DFT results

GdZnTl (P63/mmc), +1.6% biaxial strain in the (0001) plane; PBE+U; maximum atom-resolved spin moment: 7.279 μ_B
La4Ni13C4 (Cmmm); PBE; maximum atom-resolved spin moment: 0.000 μ_B
VMoP2I2 (#187); HSEsol; maximum atom-resolved spin moment: 1.735 μ_B
RuSnPb2O6 (#123), under 9 GPa pressure; PBEsol (remark: doubtful); maximum atom-resolved spin moment: 0.691 μ_B
Nb3Co3Ge2Si (P-62m); LDA (remark: doubtful); maximum atom-resolved spin moment: 0.002 μ_B
MnCu3Cs2O4 (#72); r2SCAN; maximum atom-resolved spin moment: 4.330 μ_B
TiV2Ir5 (Ibam); PBE; maximum atom-resolved spin moment: 0.000 μ_B
MnMgF4 (#65), +2% uniaxial strain parallel to [010]; HSE06; maximum atom-resolved spin moment: 4.650 μ_B
NiBiSr2O5 (#46); PBE+U; maximum atom-resolved spin moment: 1.770 μ_B
FeB4O7 (Cmcm); PBE+U; maximum atom-resolved spin moment: 3.760 μ_B
VBiCa3O7 (#107); PBE (remark: doubtful); maximum atom-resolved spin moment: 0.930 μ_B
AlGa3Co8Cr4 (#166); PBE; maximum atom-resolved spin moment: 1.620 μ_B